LaGeSbO6 (P312), wavelength: 193, thickness: 1200, diameter: 40, bias: 3, gap: HSE06, bands: semilocal; AMSET (on r2SCAN's bands); μe in the photodiode: 36.7 cm²/(V s); photodiode hole mobility μh: 2.7 cm²/(V s)
Zr10Co9CuSn2Bi8 (P-4, #81); r2SCAN; bulk modulus B0: 127 GPa